compound, symmetry, functional, bulk resistivity at room temperature [uOhm cm]
Mo5Nb6Hf, P4/mmm, r2SCAN meta-GGA, 20.7
Sn7Ga3Dy6, P-6, DFT (PBEsol), 25.1